Computed values

We ran r2SCAN on Ag at the Σ13 (510)[001] STGB in bcc Mo (substitutional at a Mo site 2.2 Å from the GB plane, one solute per 0.76 nm²) (remark: this method missed its lab check) and found that its segregation energy relative to a substitutional site in bulk Mo (negative = favorable segregation) is -0.70 eV.
When F at the Mo/TiN coincidence phase boundary, (110) plane of Mo against the N-terminated (111) plane of TiN (substituting at the Mo site of greatest compression, areal density one solute per 0.98 nm², 14:13 cell matching, rotation angle 0.8°, TiN in-plane strains of 0.2% and -2.7%) is calculated with r2SCAN (remark: not checked against measurements; an idealized interface, with no sites tried inside the TiN), the segregation energy relative to a substitutional site in bulk Mo (negative = favorable segregation) is -1.76 eV.